Computed values

tetragonal zircon BiVO4 (I41/amd), +1.6% uniaxial strain along [100] by PBE0 -> calculated smallest direct gap 4.676 eV, energy relative to the unstrained cell 1.712 meV/atom, uniaxial stress, positive in tension 2.299 GPa
MoSe₃ (#74) by PET-MAD-S 1.6 (machine-learned potential) (remark: without LO-TO splitting) -> highest zone-center phonon 294 cm-1